formula & space group & system & theory & remark & result & lab value \\
\hline
L10 FeNi (110) surface & P4/mmm, #123 & film thickness 8.7 Å & PBEsol & - & workfunction 4.70 eV & - \\
ordered Mg0.5Hg0.5S & R3m, #160 & neutral S vacancy (V_S) (next to 1 Hg and 3 Mg), supercell of 28 atoms & HSEsol & - & calculated largest gap near EF 2.001 eV; calculated electronic gap between occupied and empty levels 2.001 eV & - \\
CuCoHf2Ge2 (11-20) surface & R3m, #160 & film thickness 8.2 Å & PBEsol & - & ionization potential 4.18 eV & - \\
ZrTiO4 & C2/m & (100) surface, 5.1 Å film & PBE & - & ionization potential 5.92 eV & - \\
HfSiC2 (11-20) surface & R3m, #160 & film thickness 6.6 Å & r²SCAN & - & mean nearest-neighbour distance 1.913 angstrom; slab thickness between the outermost nuclei 5.251 angstrom; shortest interatomic distance 1.811 angstrom & - \\
4H-Ge (0001) surface & - & H-capped slab of thickness 20.0 Å & LAK & - & calculated bandgap energy 0.59 eV & - \\
GaP & R-3m, #166 & neutral H interstitial (H_i), 28-atom cell, Ga-rich growth conditions & RPBE & doubtful: it includes the strain energy of another functional's geometry & E_f 1.98 eV & - \\
Co2B & - & (101)-cut slab, thickness ≈ 8 Å, C substituted for the outermost B & PBEsol & - & density of states within about 0.2 eV of the Fermi energy 1.183 states/eV per atom; spin polarization near the Fermi level -53.64 %; maximum site-projected spin moment 1.153 Bohr magnetons & - \\
RuCo5Ni & Cm & (010) surface, 5.1 Å film & SevenNet-l3i5 (machine-learned potential) & - & E_surf 2.76 J/m2 & - \\
ordered Hf0.5Zr0.5N & P-6m2, #187 & - & PET-OMat-S (machine-learned potential) & - & compression modulus 237 GPa & - \\
CuPt-type In0.5Al0.5P (11-20) surface & - & film thickness 10.1 Å & PBEsol & - & ionization potential 5.48 eV & - \\
PtBaSi3 & I4mm, #107 & Fe substituting for Pt (Fe_Pt), 1/5 substitution & PBEsol & - & substitutional energy 1.87 eV & - \\
RuIr2Si6 & P-3m1 & neutral Ru-on-Si antisite (next to 4 Ir), 36-atom cell & r²SCAN & - & avg. 1NN radial relaxation around the defect (+ outward, − inward) 0.035 angstrom; greatest distance moved by any host atom 0.087 angstrom & - \\
marcasite-type RuAs2 & Pnnm, #58 & neutral O interstitial (O_i), supercell of 24 atoms & PBEsol & - & calculated largest gap near EF 0.298 eV; calculated electronic gap between occupied and empty levels 0.298 eV & undoped RuAs2 (Pnnm): optical gap = 0.8 eV (powder, 295 K, approximate, diffuse reflectance) \\
TaNb2V3N6 & P-6m2 & - & PBEsol & - & density of states within about 0.4 eV of the Fermi energy 0.195 states/eV per atom & - \\
ordered Sn0.5Si0.25Ge0.25 (110) surface & Imm2, #44 & H-capped slab of thickness 12.4 Å & HSE06 & - & electron affinity 3.83 eV & - \\
RbAlF4 & P4/mbm & - & PBEsol & - & mean electronic dielectric constant ε∞ 2.105; long-wavelength index of refraction (isotropic average) 1.451; ne − no -0.013 & - \\
CdCl2 & R-3m, #166 & atomically thin sheet, thickness 1 layer & rev-vdW-DF2 & doubtful & directionally averaged hole effective mass (harmonic mean) 1.085 m_e & - \\
ordered Mg0.5Cd0.25Zn0.25Te & P1, #1 & Al substituting for Zn (Al_Zn) (site 2 of 2), 1/4 substitution & PBE & - & a 8.763 angstrom; b 8.770 angstrom; c-axis lattice parameter 9.136 angstrom; avg. dopant–NN distance (4 neighbors) 2.743 angstrom; change in cell volume per atom 0.928 % & - \\
Si2Sb3AsO14 & P3 & - & PBEsol & - & calculated bandgap energy 1.58 eV & - \\
Mg3ZnS4 & Cmmm & neutral Mg vacancy (site 2 of 2), 32-atom cell, from the pure elements & PBE & doubtful: it includes the strain energy of another functional's geometry & E_f 5.18 eV & - \\
KCrO2 & C2/m & neutral H interstitial, 32-atom cell & PBE & - & total magnetization of the cell 1 Bohr magnetons; maximum site-projected spin moment 2.544 Bohr magnetons & - \\
Ag & C2/m & - & LDA & - & density of states within about 0.4 eV of the Fermi energy 0.271 states/eV per atom & - \\
ordered AlP0.5As0.5 (11-20) surface & R3m, #160 & film thickness 17.7 Å & HSE06 & - & ionization potential 5.93 eV & - \\